Zn₂(C₂H₈N₂)(HPO₃)₂ (space group P2₁/c)
functional: r2SCAN
magnetic moment: 0.0 μB per atom

MgMo₅Zn₄Ga₁₀ (130) surface (space group I4/m)
functional: r2SCAN
work function: 4.2 eV

Ni₆Sn₂C (space group Fm3̄m)
functional: PBEsol
volume: 12 Å³ per atom

Mn5Si3B (space group P-62m)
functional: r2SCAN
formation energy: -0.3 eV per atom

Ba4Zn6As6O (space group P-4m2)
functional: r2SCAN+rVV10
density: 6.01 g/cm³
cohesive energy: 3.41 eV/atom

K₂Ag₂PdTe₃ (space group P4̄m2)
functional: r2SCAN
bulk modulus: 29 GPa

Co₅Ge (112) surface (space group Cmme)
functional: r2SCAN
work function: 4.6 eV

W₈Se₁₁S₁₄ (space group P3̄)
functional: r2SCAN+rVV10
density: 6.78 g/cm³
energy above competing phases: 57 meV/atom
cohesive energy: 4.82 eV/atom

BaMnP2O7 (space group P-1)
functional: r2SCAN+U
magnetic moment: 0.0 μB per atom

Ni₂Zn₃Si (211) surface (space group Fd3̄m), NSP calculation
functional: r2SCAN
surface energy: 1.6 J/m²

Co₂₁Cu₆Al₂₅Ge₂ (space group R3̄m)
functional: r2SCAN
remark: the magnetic order is undecided
magnetic moment: 0.2 μB per atom

ZnBeScAlO₅ (space group Pbam)
functional: r2SCAN
density: 4.27 g/cm³
energy above competing phases: 136 meV/atom
cohesive energy: 5.92 eV/atom

calcium fluorosilicate (CaSiF₆) (space group P4/nmm)
functional: r2SCAN
magnetic moment: 0.0 μB per atom

SrLaAlGeO₆ (space group R3)
functional: an optimally tuned hybrid (PBE-based)
tuned share of exact exchange at short range: 27.7 %
spread of the Wannier function that it's tuned on: 1.14 Å²

NdNiIn (space group P6̄2m)
functional: r2SCAN
remark: 4f levels left out
theoretical band gap: 0.0 eV

Cs₄Ti₃Cl₁₀ (space group Cmce)
functional: r2SCAN+U
bulk modulus: 18 GPa